r2SCAN run on orthorhombic ZnP2(100) surface (No. 33), t_film = 13.8 Å finished: IP = 5.2 eV
HSE12 run on In3AlN3P (P3m1), (11-20) surface, 3.5 Å film (remark: doubtful: this k-mesh is coarse for a metal) finished: IP = 6.1 eV
r²SCAN+D3(BJ) run on monoclinic BiSbTe3 (No. 11), 2D sheet, 2L finished: IP = 5.1 eV
HLE17 run on monoclinic AgYCaS3(001) surface (No. 11), t_film = 8.8 Å finished: IP = 6.6 eV